| formula | symmetry | functional | result |
|---|---|---|---|
| Ti<sub>2</sub>Mn<sub>2</sub>Ir<sub>2</sub>GaAl | C222 | DFT (r2SCAN) | quadrupole coupling size (Ir) 49.3 MHz; highest NQR line (Ir) 25.3 MHz |
| MgIrIn<sub>4</sub> | Pmma | DFT (r2SCAN) | quadrupole coupling size (Ir) 72.2 MHz; highest NQR line (Ir) 38.6 MHz |
| BaAu2Si | I-42d | DFT (r2SCAN) | quadrupole coupling size (Au) 576 MHz; highest NQR line (Au) 305 MHz |
| BaIrGe | P2<sub>1</sub>3 | DFT (r2SCAN) | quadrupole coupling size (Ir) 510 MHz; highest NQR line (Ir) 255 MHz |